Calculated properties

Q: What does SevenNet-l3i5 (machine-learned potential) give for CrV2MoN4 in P-3m1 (P-3m1 order with 18% unlike pairs)?
A: The relative energy vs. the P3m1 ordering with 9% heteroatomic pairs is -13.71 meV atom⁻¹.